Computed values

When tetragonal Ba₂Pd₃PtAs₄ in P-4m2, tetragonal is calculated with r²SCAN, the position of the reflectivity dip is 480 nm and the R at the reflectance dip is 25 %. When rhombohedral SrScZn₁₇ in R3m, rhombohedral is calculated with r²SCAN, the position of the reflectivity dip is 650 nm and the R at the reflectance dip is 59 %. We ran r²SCAN on orthorhombic Y₅ZrPt₆ in Immm, orthorhombic and found that its position of the reflectivity dip is 400 nm and its R at the reflectance dip is 27 %. We ran r²SCAN on orthorhombic La₆PdAg₅ in Cmmm, orthorhombic and found that its position of the reflectivity dip is 600 nm and its R at the reflectance dip is 44 %. When tetragonal FeCu₂Zn in P4mm, tetragonal is calculated with r²SCAN, the position of the reflectivity dip is 480 nm and the R at the reflectance dip is 46 %. We ran r²SCAN on tetragonal La₂Ni₄InP₃ in P-4m2, tetragonal and found that its position of the reflectivity dip is 670 nm and its R at the reflectance dip is 42 %. We ran r²SCAN+rVV10 on rhombohedral CuZnTe₂ in R3m, rhombohedral and found that its position of the reflectivity dip is 610 nm and its R at the reflectance dip is 3 %. When orthorhombic Mg₂Ni₂Al in Immm, orthorhombic is calculated with r²SCAN, the position of the reflectivity dip is 400 nm and the R at the reflectance dip is 48 %. When monoclinic Y₂RhGe in P2₁/m, monoclinic is calculated with r²SCAN, the position of the reflectivity dip is 440 nm and the R at the reflectance dip is 40 %. When cubic PdAuZnGa in F-43m, cubic is calculated with r²SCAN, the position of the reflectivity dip is 560 nm and the R at the reflectance dip is 38 %. We ran r²SCAN on SrSn2 in Fd-3m and found that its position of the reflectivity dip is 410 nm and its R at the reflectance dip is 46 %. When rhombohedral MgHf₃Ir₄ in R-3m, rhombohedral is calculated with r²SCAN, the position of the reflectivity dip is 490 nm and the R at the reflectance dip is 35 %. We ran r²SCAN+rVV10 on monoclinic La₄AsTeSe₂ in P2/m, monoclinic and found that its position of the reflectivity dip is 660 nm and its R at the reflectance dip is 10 %. We ran r²SCAN on cubic CaScAgAu in F-43m, cubic and found that its position of the reflectivity dip is 390 nm and its R at the reflectance dip is 26 %. When cubic RhPdCuSb in F-43m, cubic is calculated with r²SCAN, the position of the reflectivity dip is 440 nm and the R at the reflectance dip is 34 %. We ran r²SCAN on cubic ScNi in Pm-3m, cubic and found that its position of the reflectivity dip is 550 nm and its R at the reflectance dip is 31 %.